Calculated properties

r²SCAN gives SnAl6Ba2Te12 in #5 a formation energy of -0.86 eV atom⁻¹.